With HSE06@PBE, we obtain for I-AuBr a calculated band gap of 2.33 eV.

Measurements on Pb0.5Sr0.5TiO3 (alloy) find an optical gap of 3.55 eV (film). With RPBE, we obtain for SrPbTi2O6 [Fm-3m, no. 225] a calculated band gap of 1.84 eV.

With r2SCAN+rVV10, we obtain for Ga4S3Se3 [P2/m] a calculated band gap of 0.00 eV.

Calculations on ScInN2 [P4/mmm, no. 123] (+1.12% shear, axes [100] and [001]) with hybrid DFT (HSE06) yield a calculated band gap of 1.67 eV.